Calculated properties

Crystal, Space group, Method, Result
BaAmO3 (barium americium oxide), Imma, DFT-r2SCAN, valence band effective density of states Nv at 300 K 5.6e+20 cm⁻³; VB1–VB2 splitting in the spin channel of the VBM 0.00 eV; magnitude of the VBM offset between spin channels 1.61 eV
Ti3Ni2Pd2As4 (titanium nickel palladium arsenide), Pm, DFT-r2SCAN, number of 4s electrons per arsenic atom in filled states 1.6; occupied As 4s band center relative to the Fermi level -12.25 eV; number of 4p electrons per arsenic atom in filled states 3.8; occupied As 4p band center relative to the Fermi level -4.37 eV